DFT results

- clean (-111) face of HfO2 in the monoclinic phase, N atom (in C6H18N3Sn; bonded to 2 C and Sn) of the adsorbed product of the step Sn(NMe2)4 → Sn(NMe2)3* + NMe2*, 0.76 nm⁻² coverage: r2SCAN ΔSCF on r2SCAN+rVV10 geometries (remark: its lab check passed, but had no case like this; the product may have lower forms) N 1s core ionization energy (relative to the vacuum level of the surface with no adsorbate, calibrated using one experimental peak) 403.42 eV
- β-Si3N4 (0001) facet functionalized with NH2 at 6.0/nm² and NH at 6.0/nm², surface N atom (bonded to H and Si, and to Ta of the adsorbate; accepting an H bond from N, donating an H bond to N; 0.1 Å above the adsorbate-free surface's top heavy atom) beside the adsorbed product of the step N-H* + Ta(NtBu)(NEt2)3 → N-Ta(NtBu)(NEt2)2* + HNEt2, 0.67 nm⁻² coverage: r2SCAN ΔSCF on r2SCAN+rVV10 geometries (remark: its lab check passed, but had no case like this; the product may have lower forms) N 1s core ionization energy (relative to the vacuum level of the surface with no adsorbate, calibrated using one experimental peak) 400.81 eV, N 1s CLS relative to the substrate component 0.39 eV, N 1s XPS shift due to initial-state effects, measured from the substrate's own peak 0.49 eV, core-hole screening contribution to the N 1s BE shift relative to the substrate signal -0.10 eV